Computed values

RbBrCl2 (R-3m, no. 166) by LDA -> ΔH_f -1.3 eV/atom [measured: RbBrCl2 (phase not stated): formation enthalpy -116.2 kcal/mol (298 K)]
Tl2PbSe2O8 (R-3m, no. 166) by r²SCAN -> ΔH_f -1.0 eV/atom